Computed values

[DFT (r2SCAN)] CaNb₄Pd₂ (P1): formation energy = -0.3 eV per atom
[r²SCAN+rVV10] VPt₂Sb₃ (P6̄m2): formation energy = -0.3 eV per atom
[DFT (r2SCAN)] Ga₂NbO₅ (Cc): formation energy = -2.3 eV per atom
[DFT (r2SCAN)] YGeO₃ (P2₁/m), spin-restricted: formation energy = -2.8 eV per atom
[DFT (r2SCAN)] Na3TbHfO5 (P2/c): formation energy = -2.9 eV per atom
[r²SCAN+U] Fe₂V₂O₇ (C2/c): formation energy = -2.1 eV per atom
[DFT (r2SCAN)] Tl₃LuCd₄Zn₆Mn₂Sc₂S₁₈ (R3̄m): formation energy = -1.1 eV per atom
[r²SCAN+U] ZnCrF4 (P2/c): formation energy = -2.6 eV per atom
[r²SCAN+rVV10] GeS₃ (P3̄m1): formation energy = -0.2 eV per atom
[DFT (r2SCAN)] CaLa₂Po₄ (P2/m): formation energy = -1.5 eV per atom
[r²SCAN+U+rVV10] V₂MoO₇ (Cc): formation energy = -2.2 eV per atom
[r²SCAN+rVV10] Sc₂Sn₃N₄ (R3m): formation energy = -0.9 eV per atom
[r²SCAN+U] In₂TiF₆ (C2/m): formation energy = -2.9 eV per atom
[DFT (r2SCAN)] SrZnAl₂S₅ (Pna2₁): formation energy = -1.5 eV per atom
[DFT (r2SCAN)] Mo₆FeCo₂B₆ (Immm): formation energy = -0.4 eV per atom
[r²SCAN+U] Cu₂MoO₅ (C2/m): formation energy = -1.3 eV per atom
[DFT (r2SCAN)] CaTa₂S₆ (P3̄), spin-restricted: formation energy = -1.4 eV per atom
[DFT (r2SCAN)] MgPtMoO₆ (Pna2₁): formation energy = -1.7 eV per atom
[r²SCAN+rVV10] Ti₂SnO₅ (P1̄): formation energy = -2.9 eV per atom
[DFT (r2SCAN)] Cu₂HfO₃ (C2): formation energy = -2.1 eV per atom
[DFT (r2SCAN)] Ba₃RuO₅ (P2₁/m): formation energy = -2.4 eV per atom
[hybrid DFT (HSE06)] ZnGe(NH₃)₂(S₄)S₂ (I2₁2₁2₁): formation energy = -0.4 eV per atom
[hybrid DFT (HSE06)] BeInAl₂SiN₅ (Cc): formation energy = -1.0 eV per atom
[r²SCAN+rVV10] Au₂SnO₄ (Pc): formation energy = -0.8 eV per atom